DFT results

SiC (space group P6_3mc, hexagonal), P_C at the Si core of the vacancy-type Frank partial, polytype 4H, Burgers vector b = 1/4[0001], line sense ⟨11-20⟩, fault lying in (0001), best core structure located, defects 12.3 Å apart along the core
functional: r²SCAN
P nearest-neighbour distance at the dislocation core (q = +1): 2.19 Å
Loewdin partial charge of the phosphorus atom at the dislocation core, for overall defect charge +1: -0.12 e
core-centre distance of the minimum-energy site, charge +1: 2.7 Å
excess Voronoi cell volume in the defect-free core at its preferred segregation site (charge state +1): 19.3 %